compound, case, functional, remark, result
clean AlN(10-10), "surface Al atom (bonded to 4 N, and to In of the adsorbate; 1.0 Å below the adsorbate-free surface's top heavy atom) beside intact adsorbed InMe3, adsorbed at a surface density of 1.08 × 10¹⁴ per cm²", HSE06 ΔSCF on r2SCAN+rVV10 geometries, "its lab check passed, but had no case like this; partly dissociated, with a bond stretched by over 18%; at best metastable, as a reacted form is lower", Al 2p3/2 BE shift from the substrate signal 0.09 eV
alpha-Ga2O3, "Ta on the Ga site, direction-averaged, q = +2, n_def = 1e20 cm⁻³, carrier-phonon scattering not included", HSE06 (partly with r2SCAN force constants) + T-matrix and Boltzmann transport, the same calculation in r2SCAN missed its lab check on dopants that give free carriers, LTC at room temperature with the defect modelled solely by its mass difference ΔM 12.8 W/(m K)